DFT results

We ran PET-MAD-S 1.6 (machine-learned potential) on BeCdPo2 (space group Pmn21) and found that its bulk modulus K is 39 GPa.
When orthorhombic yttrium hafnium zirconium phosphide Y₄HfZrP₆ (space group Cmmm, orthorhombic) is calculated with HSE06, the bulk modulus K is 109 GPa.
We ran PET-OMat-S (machine-learned potential) on trigonal strontium tin telluride SrSn₂Te₃ (space group P3̄m1, trigonal) and found that its bulk modulus K is 36 GPa.
When hexagonal B₂Ba₅O₆P₂Sr (space group P6̄m2, hexagonal) is calculated with MACE-MPA-0 (machine-learned potential), the bulk modulus K is 46 GPa.
When Zr4PtCu (space group I422) is calculated with EAM (force field), the bulk modulus K is 120 GPa.
When cubic intermetallic V₂MoFe (space group Fm3̄m, cubic) is calculated with PBEsol, the bulk modulus K is 249 GPa.
When Al5P2As2Sb (space group Imm2) is calculated with PBEsol, the bulk modulus K is 73 GPa.
We ran PET-OMAD-S (machine-learned potential) on ScCoC2 (space group Amm2) and found that its bulk modulus K is 192 GPa.
When CaZrSb (space group P4/nmm) is calculated with PET-OMAD-S (machine-learned potential), the bulk modulus K is 58 GPa.
We ran MACE-MPA-0+D3(BJ) (machine-learned potential) on BaPbHfZrO6 (space group Cm) and found that its bulk modulus K is 142 GPa.
When HfNbV2N4 (space group P3m1) is calculated with PBEsol, the bulk modulus K is 317 GPa.
When tetragonal titanium zirconium germanide TiZrGe (space group I4/mmm, tetragonal) is calculated with MACE-MPA-0 (machine-learned potential), the bulk modulus K is 117 GPa.